Compound, Case, Theory, Remark, Isotropic C-13 hyperfine coupling of the atom with the most spin (charge state -1) [MHz]
O interstitial near the SiO2/4H-SiC(1-100) interface, "0.0 Å into the 4H-SiC from interface 2, bonded to 1 C + 1 Si at charge +1, bonded to 2 Si at charge -2", hybrid DFT (HSE06), one site in one model; its rebonding leaves an atom further out short of a bond; its depth differs with its charge; this method missed its lab check, 108.3